DFT results

Ni3Si2 (R-3m) was studied in PBEsol (remark: without LO-TO splitting), where its highest Γ-point phonon frequency equals 462 1/cm.
Within HSE06, NbCo3Al2 (P4/mmm) (at 20 GPa) (remark: without LO-TO splitting) is found to have a highest Γ-point phonon frequency of 450 1/cm.
Cs2P2SO5 (Imm2, No. 44) was studied in PBEsol (remark: without LO-TO splitting), where its highest Γ-point phonon frequency equals 1223 1/cm.
LiICl2 (R-3m, No. 166) was studied in HSE06 (remark: without LO-TO splitting), where its highest Γ-point phonon frequency equals 488 1/cm.
Within r2SCAN, Ca3ZnO (Pm-3m) (remark: without LO-TO splitting) is found to have a highest Γ-point phonon frequency of 287 1/cm.
K3AgCl4 (Cmmm, No. 65) (on the lattice of K3NaCl4) was studied in PBEsol (remark: without LO-TO splitting), where its highest Γ-point phonon frequency equals 176 1/cm.
Ca4BiTe2Br (I4/mmm, No. 139) was studied in GAM (remark: without LO-TO splitting), where its highest Γ-point phonon frequency equals 157 1/cm.
LuScTe2BrCl (Pmm2, No. 25) (-1.5% biaxial strain in the (001) plane) was studied in PET-OMAD-S+D3(BJ) (machine-learned potential) (remark: without LO-TO splitting), where its highest Γ-point phonon frequency equals 288 1/cm.
Within LDA, Sb2Ga2PAs3 (Pmm2) (remark: without LO-TO splitting) is found to have a highest Γ-point phonon frequency of 316 1/cm.
Within MACE-MPA-0 (machine-learned potential), Hf2TiMnAl3 (P6mm) (+2% uniaxial strain along [11-20], other dimensions held) (remark: without LO-TO splitting) is found to have a highest Γ-point phonon frequency of 364 1/cm.
Within PBEsol, SnSi5 (I-4m2, No. 119) (remark: without LO-TO splitting) is found to have a highest Γ-point phonon frequency of 477 1/cm.
Within PET-MAD-S 1.6 (machine-learned potential), Mg4LaY (F-43m, No. 216) (-4.5% biaxial strain in the (110) plane) (remark: without LO-TO splitting) is found to have a highest Γ-point phonon frequency of 353 1/cm.